Calculated properties

PBEsol run on Zr2TaNbGe2 [Immm], +1.2% biaxial strain in the (001) plane finished: average volume per atom = 18.5 Å³ per atom